Calculated properties

Within r2SCAN, Ni2CoSb (#123) is found to have a reflectance (λ = 450 nm) of 54 %, a reflectance (λ = 550 nm) of 57 %, a reflectance (λ = 633 nm) of 55 % and a reflectance (λ = 650 nm) of 56 %.